Computed values

* BaBi2O4 (R-3m): r2SCAN+D3(BJ) V/N 20.3 Å3/atom
* tetragonal RhAg5 (P4/mmm, #123): HSE06 V/N 17.1 Å3/atom
* La2Zn3 (P-3m1): vdW-DF-cx V/N 22.5 Å3/atom
* tetragonal BaSe2S (P-42_1m, #113): mBEEF V/N 29.5 Å3/atom
* tetragonal LiAgAl2 (P4/mmm, #123): PBEsol V/N 15.5 Å3/atom
* cubic ordered In0.75Ga0.25N (P-43m, #215): SCAN+rVV10 V/N 14.3 Å3/atom
* Ga4NP2Sb (P3m1), -2% uniaxial strain along [1-100]: r2SCAN V/N 19.7 Å3/atom
* rhombohedral ordered GaAs0.8Sb0.2 (R3m, #160), at 1.5 GPa: PBEsol V/N 23.3 Å3/atom
* hexagonal PtIn (P6_3/mmc, #194): CHGNet 0.3.0 (machine-learned potential) V/N 20.7 Å3/atom
* Cs2PtCl2Br2 (Pmm2), -3% biaxial strain in the (001) plane: HSE06 V/N 39.4 Å3/atom
* orthorhombic RbSc2Cl7 (Cmmm, #65), -1.5% biaxial strain in the (001) plane: r2SCAN+D3(BJ) V/N 25.4 Å3/atom
* hexagonal LaPt4Zn (P-6m2, #187): SG4 V/N 18.0 Å3/atom